ordered In0.4Ga0.6P (space group No. 44)
functional: PBEsol
remark: doubtful
ε(0): 13.5

LiN3 (space group No. 166), sheared by +3.38% between the [0001] and [1-100] axes
functional: PBEsol
ε(0): 9.1